First-principles data

| compound | system | theory | remark | result |
|---|---|---|---|---|
| dicobalt hexacarbonyl tert-butylacetylene adsorbed on bare rutile TiO2(110) | molecular adsorbate, areal density 0.65 nm⁻² | r2SCAN+rVV10 | - | shortest bond from adsorbate O to surface Ti 2.34 Å; largest change in Co-C bond length on adsorption -0.032 Å; largest change in C-O bond length on adsorption 0.012 Å |
| CO2 adsorbed on bare Ti(0001) | coverage 0.84 per nm², intact | r2SCAN+rVV10 | the slab's magnetism is unchecked; the slab's magnetism is probably much exaggerated | shortest bond from adsorbate O to surface Ti 2.11 Å; shortest bond from adsorbate C to surface Ti 2.08 Å; largest change in C-O bond length on adsorption 0.224 Å |